HSE06 at r2SCAN's lattice predicts that the B-Cu pair (B_Si–Cu_i) in quartz (SiO2) [P3_221] (charge 0, C1 symmetry, local vibrational mode: the 3rd highest of 4, mostly of atoms other than the defect's B, in a phonon gap) (remark: its lab check passed, but had no case like this) has a harmonic frequency ω of 961 1/cm.